Calculated properties

We ran HSE06 on r2SCAN geometries on a Zn atom (bonded to 4 O at 1.87 to 2.11 Å) in amorphous InGaZnO4 (a-InGaZnO4) (melt-quench model no. 8, without defects) (remark: such values missed their lab check; a learned potential made the glass; the sign means little, as η is near 1) and found that its ⁶⁷Zn quadrupole coupling constant (C_Q) is -25.7 MHz.